{"compound": "SnGe2Si5", "space_group": "P3m1", "system": "pressure: 4 GPa", "method": "LDA", "density of states N(E) averaged over approximately E_F ± 0.2 eV [states/eV per atom]": 0.125}
{"compound": "SrAl2TiO6", "space_group": "R32", "system": "at 2.5 GPa", "method": "rSCAN", "remark": "doubtful", "average electron effective mass [m_e]": 1.66}
{"compound": "InAl2N3", "space_group": "P-3m1", "method": "PBE+D2", "mean atomic volume [Å³/atom]": 11.9}
{"compound": "LiTe2O6", "space_group": "Fd-3m", "method": "r2SCAN", "density of states N(E) averaged over approximately E_F ± 0.4 eV [states/eV per atom]": 0.062}